Calculated properties

LuHf<sub>2</sub>Zr (space group P-6m2), (11-20) surface plane, 4.8 Å film
functional: MACE-MPA-0 (machine-learned potential)
surface energy: 1.45 J/m²

Pt2Mo-type VNi<sub>2</sub>, (100) surface plane, 5.0 Å film
functional: MACE-MPA-0 (machine-learned potential)
surface energy: 2.48 J/m²

CsK (space group P4/mmm), (110) surface, 12.2 Å film
functional: PBE
remark: doubtful: it includes the strain energy of another functional's geometry
surface energy: 0.08 J/m²

Y2O3 (space group R-3c), (0001) surface, 14.9 Å film
functional: PET-OMat-S (machine-learned potential)
surface energy: 1.29 J/m²
experiment: Y2O3 (cubic, Ia-3): mean surface energy 1.66 J/m² (surface enthalpy)

ordered Mg<sub>0.5</sub>Cd<sub>0.5</sub>S (space group R3m), (11-20) surface plane, 8.1 Å film
functional: r²SCAN+D4
remark: doubtful: it includes the strain energy of another functional's geometry
surface energy: 0.63 J/m²

cotunnite-type CaH2 (space group Pnma), (010) surface, 7.1 Å film
functional: RPBE
remark: doubtful: it includes the strain energy of another functional's geometry
surface energy: 0.51 J/m²

α-potassium bifluoride (space group I4/mcm), (100) surface plane, 14.0 Å film
functional: PBEsol
surface energy: 0.24 J/m²

Ti<sub>2</sub>CN (space group R-3m), (11-20) surface plane, 6.1 Å film
functional: PBE
surface energy: 3.09 J/m²

Co<sub>6</sub>Cu (space group R-3m), (11-20) surface plane, 4.9 Å film
functional: EAM (force field)
surface energy: 2.19 J/m²

ZrNF (zirconium nitride fluoride) (space group F-43m), (110) surface plane, 5.5 Å film
functional: AM05
surface energy: 1.18 J/m²

Hg<sub>2</sub>MgSeTe<sub>2</sub> (space group I-4m2), (100) surface plane, 4.6 Å film
functional: PBEsol+D3(BJ)
remark: doubtful: it includes the strain energy of another functional's geometry
surface energy: 0.37 J/m²

Cs<sub>2</sub>SnBr<sub>2</sub>I<sub>4</sub> (space group Imm2), (110) surface plane, 20.6 Å film
functional: RPBE
remark: doubtful: it includes the strain energy of another functional's geometry
surface energy: 0.02 J/m²